Computed values

Calculations on Al<sub>5</sub>N<sub>3</sub>PAs (R3m) with PET-MAD-S 1.6 (machine-learned potential) yield a mean atomic volume of 14.1 Å³/atom.
Calculations on TaNb3As2P2 (Cm) (+1.5% biaxial strain in the (001) plane) with HSEsol yield a computed band gap E<sub>g</sub> of 0.00 eV.
Calculations on YSc2Ga2N5 (R3m) with PET-OMAD-S (machine-learned potential) (remark: without LO-TO splitting) yield a highest-frequency Γ mode without LO–TO splitting of 666 cm-1.
Calculations on InMnNb<sub>2</sub> (P4/mmm) with r²SCAN yield a mean atomic volume of 17.0 Å³/atom.
With MACE-MPA-0 (machine-learned potential), we obtain for AsSeO (I4/mmm) a mean atomic volume of 17.0 Å³/atom.
With r²SCAN, we obtain for NbMoRuCo3 (R3m) a lattice constant a of 4.739 Å, a c-axis length of 12.29 Å, a theoretical density of 9.728 g/cc and a ⟨d<sub>NN</sub>⟩ of 2.519 Å.
With r²SCAN, we obtain for In<sub>6</sub>O<sub>3</sub>N<sub>2</sub> (C2/m) a mean atomic volume of 15.1 Å³/atom.
With r²SCAN, we obtain for α-Si<sub>3</sub>N<sub>4</sub> (P31c) (+1.8% shear strain between [0001] and [11-20]) an E(ε) − E(0) of 1.458 meV/atom and a shear stress τ of 2.484 GPa.